{"compound": "low-density amorphous InGaZnO₄ (4.75 g/cm³)", "system": "Ga atom (bonded to 4 O; 3.00 Å from the defect) at an O vacancy holding one H (charge -1; as H on metal; the missing O was bonded to 1 In, 1 Ga and 1 Zn; nearest metals In at 2.0 Å, Zn at 2.0 Å, Ga at 2.0 Å, Ga at 3.0 Å and Zn at 3.7 Å)", "method": "HSE06 on r2SCAN geometries", "remark": "such values missed their lab check; a learned potential made the glass; it may ionize in a larger cell; metals trap two of the electrons, and in HSE06 such forms are almost never as stable as charge +1", "quadrupole coupling C_Q of ⁷¹Ga [MHz]": -14.5}